Simulation summary

We ran r2SCAN meta-GGA on Zr migration by the interstitial mechanism in monoclinic HfO2 (P21/c) (path: the lowest for long-range travel along one line, charge +2) (remark: a rival form or path lies close; not checked against measurements) and found that its activation volume for migration (positive when the barrier increases with pressure) is 10.8 Å³, its rate of change of the diffusion barrier with equibiaxial tensile strain in the (001) plane is -83 meV/% and its dE_m/dε (uniaxial stress ∥ [100], tensile ε > 0) is -26 meV/%.
When the gas-phase dissociative ionization e⁻ + Mo(NtBu)H → Mo(NtBu) + H⁺ + 2 e⁻ is calculated with ωB97M-V//ωB97X-D3(BJ) (remark: not checked against measurements; a ground state's spin is unsure), the 0 K thermochemical threshold energy is 16.46 eV.
When a hydroxyl's O at an O vacancy holding two H (charge +2) in amorphous multicomponent oxide with In, Ga and Zn cations in a mole ratio of 3:1:1 is calculated with LAK ΔSCF on r2SCAN geometries (remark: a learned potential made the glass), the 1σ spread of the O 1s core-level binding-energy shift over 4 sites is 0.65 eV.
We ran r2SCAN with a full core hole on an O atom (of a hydroxyl; neighbours Ga at 1.86 Å (which has 4 O), In at 2.13 Å (5 O); H at 0.973 Å; 0.97 Å from the defect) at interstitial H (charge +1; as a hydroxyl; nearest metals Ga at 2.3 Å, Zn at 2.7 Å, In at 2.7 Å, Ga at 2.9 Å and In at 2.9 Å) in amorphous multicomponent oxide with In, Ga and Zn cations in a mole ratio of 1:3:2 (convolved with a 1 eV broadening function, energies calibrated on the observed peak of ZnO) (remark: such values missed their lab check; a learned potential made the glass) and found that its O K-edge absorption onset at a cross section of 0.25 Mb is 534.23 eV, its center of mass of the O K-edge XAS spectrum between 528 and 548 eV is 539.37 eV and its position of the only O K-edge absorption peak is 537.0 eV.
We ran r2SCAN+rVV10 on a substrate-free ZrO2 film with a thickness of 6 cation layers, cut parallel to the (010) plane of the polar Pca21 crystal (polar axis ∥ c, adsorbate-free) (remark: not checked against measurements) and found that its average net cation charge from Bader analysis in cation layer 1 from the surface, mean of both surfaces is 2.58 e, its average net cation charge from Bader analysis in cation layer 2 from the surface, mean of both surfaces is 2.67 e and its average net cation charge from Bader analysis in cation layer 3 from the surface, mean of both surfaces is 2.68 e.
We ran r2SCAN+rVV10 on an N atom (in C2H6N; bonded to 2 C, and to 2 Pt of the surface) of the adsorbed product of the step SiMe3(NMe2) → SiMe3* + NMe2* on clean Pt(111) (adsorbate coverage of 0.94 per nm²) (remark: the program warned about the relaxation's electronic state; the product may have lower forms) and found that its N–C bond length is 1.47 Å, its shortest N–Pt_surf bond distance is 2.09 Å, its maximum N–Pt bond distance to the substrate is 2.13 Å and its vertical distance above the highest heavy atom of the adsorbate-free surface is 1.7 Å.
We ran ωB97M(2)//PBE0-D3(BJ) on the gas-phase reaction BiH2Ph → BiH + C6H6 (remark: not checked against measurements; the products need a change of spin) and found that its ΔH^‡(298 K), single step is 121.8 kJ/mol.
When Zn_i in c-BN is calculated with G0W0@r2SCAN + r2SCAN relaxation energies (remark: a lower state may be missing; the guest may have taken a host atom's site; not converged with the cell's size; the host's gap may be too narrow; not checked against measurements), the (0/1-) charge transition level above the VBM is 4.78 eV and the (1-/2-) charge transition level above the VBM is 5.46 eV.